Simulation summary

rhombohedral MoS2(0001) deposited on orthorhombic CoAsS(120) by r2SCAN+rVV10 → work of separation 0.31 J/m², shortest distance across 2.63 Å, interface dipole 0.07 eV
1T'-MoTe2(001) deposited on cubic ScSb(100) by r2SCAN+rVV10 → work of separation 0.36 J/m², shortest distance across 3.11 Å, contact potential 0.35 eV
Ba(110) in contact with Nb2C(01−11) (anti-CdI2 structure) by r2SCAN+rVV10 → work of separation 1.72 J/m², work of adhesion (at most twice the metal's surface energy) 0.80 J/m², contact angle 0 degrees, spacing 2.72 Å
K(110) on Si-ended La2SiO5(010) (X1 oxyorthosilicate structure) by r2SCAN+rVV10 (remark: this method failed a lab check: a work of adhesion's change between two substrates) → work of separation 0.53 J/m², work of adhesion (at most twice the metal's surface energy) 0.26 J/m², contact angle 0 degrees
orthorhombic InOF(100) deposited on tetragonal MgSiAs2(110) by r2SCAN+rVV10 → work of separation 2.18 J/m², shortest distance across 1.68 Å, interface dipole 0.77 eV
hexagonal InN(0001)A deposited on rhombohedral InSe(0001) by r2SCAN+rVV10 → work of separation 0.67 J/m², shortest distance across 1.93 Å
C2/c Y2GeO5(10-1) on Fm-3m KBr(100) by r2SCAN+rVV10 → work of separation 0.73 J/m², shortest distance across 2.55 Å, interface dipole 1.26 eV
tetragonal BaO2(001) deposited on cubic BaSnO3(100) by r2SCAN+rVV10 → work of separation 0.72 J/m², shortest distance across 2.50 Å, interface dipole -0.77 eV
monoclinic ScNbO4(110) deposited on cubic TiCoSb(110) by r2SCAN+rVV10 → work of separation 1.29 J/m², shortest distance across 1.88 Å, interface dipole -0.16 eV
CoAl(110) in contact with V-terminated V2AlC(0001) (211 MAX structure) by r2SCAN+rVV10 → work of separation 4.89 J/m², work of adhesion (at most twice the metal's surface energy) 4.89 J/m², contact angle 34 degrees, spacing 2.12 Å
Sn(100) in contact with Ta2O5(111) (B-type pentoxide structure) by r2SCAN+rVV10 (remark: this method failed a lab check: a work of adhesion's change between two substrates) → work of separation 0.46 J/m², work of adhesion (at most twice the metal's surface energy) 0.46 J/m², contact angle 103 degrees
Ca(111) in contact with YVO4(100) (zircon structure) by r2SCAN+rVV10 (remark: this method failed its lab check) → work of separation 1.75 J/m², work of adhesion (at most twice the metal's surface energy) 1.12 J/m², contact angle 0 degrees
Fe(110) in contact with ZnTiO3(0001) (ilmenite structure) by r2SCAN+rVV10 (remark: this method failed a lab check: a work of adhesion's change between two substrates) → work of separation 1.43 J/m², work of adhesion (at most twice the metal's surface energy) 1.43 J/m², contact angle 120 degrees
InSe(0001) [P63/mmc] deposited on cubic Dy2O3(110) by r2SCAN+rVV10 → work of separation 0.41 J/m², shortest distance across 2.95 Å, interface dipole 0.31 eV
CsCl-type NdZn(110) deposited on trigonal AgScSe2(10-12) by r2SCAN+rVV10 (remark: this method failed a lab check: work of separation) → work of separation 1.77 J/m²
orthorhombic Co2Si(101) deposited on monoclinic MgMoO4(110) by r2SCAN+rVV10 (remark: this method failed a lab check: work of separation) → work of separation 1.16 J/m²